We ran GGA-PBEsol on GaPd5P in #123 and found that its density of states N(E) averaged over approximately EF ± 0.2 eV is 0.116 states/eV per atom.
We ran GGA-PBEsol on NiNb4 in #12 (keeping the Nb4Pd lattice) and found that its density of states N(E) averaged over approximately EF ± 0.2 eV is 1.007 states/eV per atom.
We ran r2SCAN+D3(BJ) on Ba3MgN in Pm-3m and found that its density of states N(E) averaged over approximately EF ± 0.2 eV is 0.992 states/eV per atom.
We ran OFR2 on FeCr3Mo2 in #166 (uniaxially strained by +3% along [11-20]) and found that its density of states N(E) averaged over approximately EF ± 0.2 eV is 1.454 states/eV per atom, its E_strained − E_unstrained is 8.892 meV/atom and its axial stress under uniaxial loading (tensile positive) is 7.599 GPa.
When V2Nb2CN3 in Pmm2 is calculated with MGGAC, the density of states N(E) averaged over approximately EF ± 0.2 eV is 0.497 states/eV per atom.
When Ga3Pd2 in #164 is calculated with HSE03, the density of states N(E) averaged over approximately EF ± 0.2 eV is 0.258 states/eV per atom.
When Cu3O in #162 is calculated with GGA-PBEsol, the density of states N(E) averaged over approximately EF ± 0.2 eV is 0.238 states/eV per atom.
We ran AM05 on ZrSc3N4 in #65 (keeping the Sc3TiN4 lattice) and found that its density of states N(E) averaged over approximately EF ± 0.2 eV is 0.139 states/eV per atom.